gas-phase dissociative ionization e⁻ + Cu(allyl)2 → Cu(allyl)⁺ + allyl + 2 e⁻; CCSD(T)//ωB97X-D3(BJ) (remark: not checked against measurements); thermochemical threshold E$_{th}$(0 K): 9.01 eV
gaseous AlMe2(OEt), name: ethoxodimethylaluminium; G0W0@ωB97X-D3(BJ)//ωB97X-D3(BJ) (remark: not checked against measurements); E$_{B}$ of occupied level 8 (numbered from the HOMO, degenerate levels grouped): 14.4 eV; E$_{B}$ of occupied level 9 (numbered from the HOMO, degenerate levels grouped): 15.8 eV; E$_{B}$ of occupied level 10 (numbered from the HOMO, degenerate levels grouped): 16.4 eV; E$_{B}$ of occupied level 11 (numbered from the HOMO, degenerate levels grouped): 20.3 eV; E$_{B}$ of occupied level 12 (numbered from the HOMO, degenerate levels grouped): 21.9 eV; E$_{B}$ of occupied level 13 (numbered from the HOMO, degenerate levels grouped): 23.9 eV
S-covered Al(100) at a coverage of 18.9 S atoms/nm², starting from the clean surface, reaction 1/2 S2(g) → S(surface), surface area of 1.27 nm² per cell; rev-vdW-DF2//r2SCAN+rVV10 (remark: r2SCAN+rVV10 missed its lab check; a rebuilt layer, which a real surface needn't reach); avg. reaction energy, zero to current coverage: -2.60 eV; average ΔE of reaction over the coverage range from 12.6 per nm² to the present coverage: -2.65 eV
hydroxylated HfO$_{2}$($\bar{1}$11) of the monoclinic phase, with 2.3 terminal and 2.3 bridging OH groups per nm², reaction O-BCl2* + H2O → O-BCl(OH)* + HCl (co-reactant's ligand exchange; following O-H* + BCl3 → O-BCl2* + HCl; the grafted B is bonded to two O of the surface), in-plane supercell area of 1.31 nm²; r2SCAN+rVV10 (remark: this method missed its lab check on barriers; the barrier may be largely the molecule's release from another site; the reference surface relaxed to a lower form); activation energy from the adsorbed state: 1.69 eV; E(TS) − E(separated reactants): 0.39 eV
amorphous InGaZnO4 of low density (5.53 g/cm³), Ga atom (neighbours O at 1.81, 1.84, 1.87 and 1.90 Å; nearest metal Zn at 3.18 Å; 4.14 Å from the defect) at an O vacancy holding one H (charge 0; as H on metal; the missing O was bonded to 4 In; nearest metals In at 2.2 Å, In at 2.3 Å, In at 2.6 Å, In at 2.7 Å and Ga at 3.6 Å); r2SCAN (remark: not checked against measurements; a learned potential made the glass; this method's Ga and In couplings were 30 to 70% too small in two measured radicals; the isotropic part lacks core polarization; this form is never the stable one in HSE06); A$_{iso}$(⁶⁹Ga): 86.2 MHz; principal ⁶⁹Ga hyperfine coupling constant of smallest magnitude: 82.5 MHz; principal value of A(⁶⁹Ga) with the second-largest magnitude: 82.6 MHz; largest-magnitude ⁶⁹Ga A-tensor principal component: 93.5 MHz
a-In-Ga-O (cation ratio In:Ga = 1:2), Ga atom (with a share of the trapped electrons; neighbours O at 1.84, 1.84 and 1.99 Å; nearest metal In at 2.54 Å; 4.52 Å from the defect) at interstitial H (charge -1; as a hydroxyl; nearest metals Ga at 2.5 Å, In at 2.7 Å, Ga at 3.1 Å, In at 3.2 Å and Ga at 3.2 Å); r2SCAN (remark: such values missed their lab check; a learned potential made the glass; the structure isn't a minimum in HSE06; metals trap two of the electrons, and in HSE06 such forms are almost never as stable as charge +1; includes a lasting rearrangement of the glass); quadrupole interaction constant C_Q of the ⁷¹Ga nucleus: 29.9 MHz; asymmetry η$_{Q}$ of the quadrupole coupling tensor: 0.79
wurtzite GaN [#186], Be in an interstitial position neighboring Fe on the Ga site, charge 0, Cs symmetry, local vibrational mode: the 3rd highest of 4 found about its light atoms, in a phonon gap; r2SCAN (remark: its lab check passed, but had no case like this); wave number within the harmonic approximation: 404 cm-1
1T-HfS$_{2}$ [#164], Pd on the Hf site, at the chemical-potential limit giving the lowest formation energy, Δμ(Pd) = -0.79 eV, Δμ(Hf) = -5.1 eV (elemental references); r2SCAN+rVV10 with HSE06 band edges (remark: not checked against measurements); formation energy at the VBM for charge state 0: 1.05 eV; formation energy (E$_{F}$ = E$_{g}$/2): 1.05 eV
clean GaAs(110) surface after uptake of 11.8 Cl atoms/nm², removal of one surface atom as GaCl3(g), surface area of 1.35 nm² per cell; RPBE//r2SCAN+rVV10 (remark: not checked against measurements; a rebuilt layer, which a real surface needn't reach; an upper bound); ΔE$_{removal}$ at the most favorable site found, with any ligands drawn from the surface: -0.02 eV
a-Ga-Zn-O (cation ratio Ga:Zn = 1:1), Zn atom (bonded to 4 O; 2.64 Å from the defect) at interstitial H (charge +1; as a hydroxyl; nearest metals Zn at 2.3 Å, Ga at 2.6 Å, Ga at 2.6 Å, Zn at 2.6 Å and Zn at 2.7 Å); r2SCAN (remark: such values missed their lab check; a learned potential made the glass); C_Q (e²qQ/h) of ⁶⁷Zn: 25.5 MHz; asymmetry η$_{Q}$ of the quadrupole coupling tensor: 0.54
a layer of atomic O on the Si-terminated NbSi2(10-12) surface, 9.8 O atoms/nm²; BEEF-vdW on rescaled rev-vdW-DF2 geometries (remark: the same calculation in rev-vdW-DF2 missed its lab check on pure metals; the layer reconstructs the surface, and other reconstructions may be lower; metastable, as a structure with one of the layer's atoms under the surface lies lower); E$_{ads}$ per O atom vs. gas-phase H$_{2}$O − H$_{2}$, negative when exothermic: -1.28 eV
adsorbate-free α-MoO$_{3}$(010), ligand transfer O* + SOF2 → O-SOF* + F*, which hands F to a top Mo atom (originally bonded to 6 O), surface area of 1.29 nm² per cell; rev-vdW-DF2//r2SCAN+rVV10 (remark: not checked against measurements; the slab may be too thin); E$_{ads}$ before reaction (negative = bound): -0.16 eV; ΔE from the separated reactants to the product: 0.46 eV
transition state in the aqueous cleavage of the Si-C bond of Si(OH)2-CH2 in the ring Si(OH)2CH2(SiH2CH2) (a cluster model of SiC or SiCO) by water, 3 further explicit waters, in pure water, direct path with no adduct; at this point: Si-O forms, Si-C breaks and 4 H transfers; B3LYP-D4/C-PCM; Si–C distance to the leaving group: 2.719 Å; magnitude of the unstable-mode frequency: 202 cm-1; Si···O distance for the bond being formed: 1.708 Å; angle of the bond being formed to the leaving-group bond: 177 deg
AuAl [P21/m], interstitial N next to a vacancy of Al, vacancy on the 2e Al site whose nearest neighbor is Au at 2.61 Å, cell with β = 92°; RPBE + defect scattering theory (remark: not checked against measurements; a host atom left its site as it relaxed; may depend on the cell's size; only metastable, as the same atoms are lower as a pair); average residual resistivity per at.% over crystal directions, dilute limit: 32.1 μΩ cm per at.%
a-In-Zn-O (cation ratio In:Zn = 1:2), O atom (bonded to 3 In and 1 Zn; 3.62 Å from the defect) at an O vacancy (charge +2; the missing O was bonded to 2 In and 2 Zn; nearest metals Zn at 1.9 Å, In at 1.9 Å, Zn at 2.0 Å, In at 2.5 Å and Zn at 3.0 Å); HSE06 on r2SCAN geometries (remark: such values missed their lab check; a learned potential made the glass); ¹⁷O QCC (C_Q): 2.89 MHz
H at an interstitial site in amorphous In-Sn oxide (In:Sn = 1:1 at. ratio); HSE06 (relaxed in HSE06) (remark: a learned potential made the glass; not checked against measurements; the RPA puts such levels lower in energy); standard deviation over sites of the (+1/-1) transition level (only hydride configurations counted for charge -1): 0.18 eV
gas-phase ligand exchange PtH2(CH3)Cp + AlH3 → PtH3Cp + AlH2(CH3); r2SCAN-D4//ωB97X-D3(BJ) (remark: not checked against measurements; one step's saddle wasn't found in DFT); 298 K enthalpy of the transition structure for elementary step 1 of 2 on the singlet PES relative to infinitely separated reactants: 15.3 kJ mol⁻¹
pyridine adsorbed on bare WC(0001), ending in W, 1.14 intact molecules per nm²; vdW-DF2 (remark: the same calculation in r2SCAN+rVV10 missed its lab check); adsorption energy E$_{ads}$ (negative = exothermic): -1.10 eV
a-In–Ga–Zn–O with cation ratio In:Ga:Zn = 2:1:2, O vacancy holding one H (charge 0; as H on metal; the missing O was bonded to 2 In and 1 Zn; nearest metals Zn at 1.8 Å, In at 2.2 Å, In at 2.3 Å, Zn at 2.9 Å and Ga at 3.5 Å); LAK on r2SCAN geometries (remark: not checked against measurements; a learned potential made the glass; it may ionize in a larger cell; this form is never the stable one in HSE06); overall ESR hyperfine broadening from In, Ga and H nuclei (standard deviation σ): 242.6 mT; standard deviation σ of the entire In, Ga and H hyperfine pattern in ESR after removing the nucleus with the largest contribution: 77.0 mT; participation ratio P of the spin distribution (~160-atom cell, whole cell = 1): 0.050
surface reaction Hf(CH$_{3}$)* ⟶ Hf* + CH$_{3}$* over Si-terminated HfSi (210) in the b < c < a axis setting; rev-vdW-DF2; TS Hf···C distance (bond cleavage): 3.98 Å; abs(ν$_{imag}$) at the TS, rigid slab: 100 cm-1; q$_{Bader}$(ads) at the TS: -0.10 e; zero-point vibrational energy correction to the forward reaction barrier: -0.01 eV
gas-phase ion-pair formation e⁻ + Pt(CO)2(CNMe) → Pt(CO)2⁺ + CNMe⁻ (as loosely held pieces) + e⁻, CNMe: methyl isocyanide; CCSD(T)//ωB97X-D3(BJ) (remark: not checked against measurements); thermochemical threshold E$_{th}$(0 K): 10.31 eV
theta-Al$_{2}$O$_{3}$ [#12], N on the O site neighboring Mg on the Al site, most stable configuration of each charge state; r2SCAN (remark: not checked against measurements); ΔV$_{rel}$ (q = +1, E$_{F}$ = E$_{V}$): 8.3 Å³; relaxation volume for q = +1, E$_{F}$ at the CBM: 15.4 Å³
aqueous conversion of [Mn(C2H8N2)(OH)(H2O)2]⁺ (distorted trigonal bipyramidal, sextet, ligand bound by 2 amine N) to [Mn(C2H8N2)(OH)(H2O)]⁺ (tetrahedral, sextet, ligand bound by 2 amine N), balanced by liquid water; ligand, in any protonation state: ethylenediamine; PBE0-D3(BJ)/SMD//B3LYP-D4 with no outer waters (remark: not checked against measurements); standard Gibbs energy change (ΔG°, 25 °C): 4.3 kJ mol⁻¹
F on Se's site in free-standing monolayer GeSe (puckered); rev-vdW-DF2 (remark: its spin or shape changed in this method; such values missed their lab check); (+/0) thermodynamic transition level above the valence band edge: 0.74 eV; (+/0) thermodynamic transition level below the conduction band edge: 0.44 eV; (+1/0) charge transition level relative to the vacuum level: -3.97 eV